Computed values

Calculations on monoclinic ordered Hf0.2Ti0.8S2 (space group #12) with r2SCAN+rVV10 yield a harmonic mean of the directional hole effective masses of 0.249 m0. Calculations on rhombohedral LaAlSb2S6 (space group #160) with LDA yield a calculated energy gap of 0.7 eV.